First-principles data

Compound & Symmetry & Case & Functional & Closest separation of the Ga atom pair [Å] \\
\hline
trigonal GaAl$_5$In$_3$N$_9$ & #143 & two widely spaced dopants & PBE & 5.970 \\
orthorhombic Hg$_7$GaSr$_8$ & #65 & intermediate pair configuration & r2SCAN & 5.597 \\